Simulation summary

## clean tungsten (110) surface, HfI4 adsorbed on a full inhibitor layer of (dimethylamino)trimethylsilane (bound by SiMe3(NMe2) → SiC5H14N* + ½ H2; 2.0 per nm²), less one molecule per cell,, slab cell with a surface area of 1.48 nm²
r2SCAN+rVV10 results
remark: not checked against measurements
molecular E_ads, negative for exothermic adsorption: -4.85 eV

## clean ruthenium (0001) surface, tricarbonyl(trimethylenemethane)ruthenium adsorbed on a full inhibitor layer of pivalic acid (bound by tBuCOOH → C5H9O2* + ½ H2; 3.8 per nm²), slab cell with a surface area of 1.57 nm²
rev-vdW-DF2//r2SCAN+rVV10 results
remark: not checked against measurements
molecular E_ads, negative for exothermic adsorption: -0.50 eV

## amorphous SiO2 with 4.1 OH per nm², pyridine adsorbed, 1.45 nm² cell
rev-vdW-DF2//r2SCAN+rVV10 results
remark: not checked against measurements; one patch of a glass that a learned potential made; the slab has a lower form
molecular E_ads, negative for exothermic adsorption: -1.15 eV

## amorphous HfO2 with 6.7 OH/nm², MoO2Cl2 adsorbed on a full inhibitor layer of butanethiol (bound by BuSH + OH* → C4H9S* + H2O; 3.3 per nm²), less one molecule per cell,, slab cell with a surface area of 1.19 nm²
HSE06-D3(BJ)//r2SCAN+rVV10 results
remark: not checked against measurements; one patch of a glass that a learned potential made
molecular E_ads, negative for exothermic adsorption: -1.35 eV